DFT results

According to r2SCAN ΔSCF on r2SCAN+rVV10 geometries, a surface Hf atom (bonded to 6 O and H, and to C of the adsorbate; 1.6 Å below the adsorbate-free surface's top heavy atom) beside intact adsorbed HfCp2Me2 on surface-hydroxylated m-HfO2(-111) (2.3 OH_t and 2.3 OH_br per nm²) (surface coverage 0.76 nm⁻²) (remark: its lab check passed, but had no case like this; its calibration, in a metal, may not carry over; less sure for a transition metal in a compound) has a Hf 4f7/2 BE (vs. E_vac of the adsorbate-free surface, one-point calibration to experiment) of 21.50 eV.